DFT results

amorphous SiO2 with 4.1 OH per nm², band of the C-C stretch of CH3 bonded to C (mixed with the wag of CH2 bonded to C and Si; one mode per cell) at the reacting site after the step O-H* + Si(nPr)Cl3 → O-Si(nPr)Cl2* + HCl, 1.5 nm² cell
functional: r2SCAN+rVV10
remark: one small patch, and a learned potential made the glass; the product may have lower forms
mean length of the stretching bonds: 1.523 Å
Cartesian force constant between the bond's two atoms (along the bond): 18.4 eV/Å²
share of the named motion in the band: 57 %

bare Si(001)-2×1, band of the antisymmetric Ge-H stretch of GeH2 bonded to Ge (one mode per cell) at the reacting site after the step Ge2H6(g) → Ge2H5* + H* (at neighbouring atoms of two dimers in one row (bare Si and bare Si)), 2.4 nm² cell
functional: PBEsol
remark: the product may have lower forms
mean length of the stretching bonds: 1.534 Å